Computed values

## Bi2 O2 Se1 in I4/mmm
a thermal average over PBEsol's bands (fitted to HSE06's, with spin-orbit coupling) results
remark: not converged
holes' conductivity mass on HSE06's bands: 0.636 mₑ

## O1 S1 Zr1 in P2<sub>1</sub>3, carriers: holes
a thermal average over PBEsol's bands (fitted to HSE06's, with spin-orbit coupling) results
holes' conductivity mass on HSE06's bands: 1.121 mₑ

## zinc-blende GaP, carriers: holes
a thermal average over PBEsol's bands (fitted to HSE06's, with spin-orbit coupling) results
holes' conductivity mass on HSE06's bands: 0.490 mₑ

## ordered Cd<sub>0.5</sub>Zn<sub>0.5</sub>Te in I-42d
a thermal average over PBEsol's bands (fitted to HSE06's, with spin-orbit coupling) results
holes' conductivity mass on HSE06's bands: 0.491 mₑ

## zinc-blende CdSe in F-43m, carriers: holes
a thermal average over PBEsol's bands (fitted to HSE06's, with spin-orbit coupling) results
holes' conductivity mass on HSE06's bands: 0.766 mₑ

## BeSiSb2 in Pna21
a thermal average over PBEsol's bands (fitted to HSE06's, with spin-orbit coupling) results
holes' conductivity mass on HSE06's bands: 0.268 mₑ

## MoO3-II in P21/m
a thermal average over PBEsol's bands (fitted to HSE06's) results
holes' conductivity mass on HSE06's bands: 1.681 mₑ

## P4 Th3 in I-43d, carriers: holes
a thermal average over PBEsol's bands (fitted to HSE06's, with spin-orbit coupling) results
holes' conductivity mass on HSE06's bands: 0.562 mₑ

## ordered Ge<sub>0.5</sub>Si<sub>0.5</sub> in R-3m
a thermal average over PBEsol's bands (fitted to HSE06's, with spin-orbit coupling) results
holes' conductivity mass on HSE06's bands: 0.342 mₑ

## Au2 Br1 Rb3 in I4/mmm
a thermal average over PBEsol's bands (fitted to HSE06's, with spin-orbit coupling) results
holes' conductivity mass on HSE06's bands: 1.952 mₑ